First-principles data

Ba3HfZrTiO9 in P3m1 | PET-OMat-S+D3(BJ) (machine-learned potential) (remark: without LO-TO splitting) | highest-frequency Γ mode without LO–TO splitting: 776 cm-1
Mg4BiSbN6 in Cm | r2SCAN meta-GGA | calculated density: 5.077 g/cm^3 | average nearest-neighbor distance: 2.038 Å | lattice parameter a: 5.941 Å | unit-cell edge length b: 10.35 Å | c-axis length: 5.448 Å | conventional unit cell angle β: 90.16 degrees
SrAgAuAl3 in P63/mmc | PET-OMAD-S (machine-learned potential) | volume per atom: 19.6 A^3/atom
Li2MgCdBiSb in Pmm2 | mTASK | average electron effective mass: 0.12 mₑ
SrBaF4 in R-3m | TASK | theoretical minimum direct energy gap: 9.778 eV
CdZnSeTe in P3m1, -3% (0001) biaxial strain | r2SCAN meta-GGA | strain energy: 14.94 meV per atom | half-trace of the in-plane stress tensor (compression negative): -2.885 GPa
Hf3Si5 in P-62m | r2SCAN meta-GGA | N(E) within ~0.2 eV of E_F: 0.466 states/eV per atom
Cs2CaICl3 in Immm | r²SCAN+D3(BJ) | volume per atom: 40.4 A^3/atom
MoPt3 in I4/mmm | optB86b-vdW | formation energy from the elements: -0.28 eV per atom
CaPtN in P42/mmc | DFT (PBEsol) | formation energy from the elements: -0.77 eV per atom
SbBiTeSe2 in Cm | r²SCAN+rVV10 | orientationally averaged effective hole mass (harmonic average): 0.185 mₑ
SiC2N4 in Pn-3m, at 4 GPa | r2SCAN meta-GGA (remark: without LO-TO splitting) | highest-frequency Γ mode without LO–TO splitting: 2533 cm-1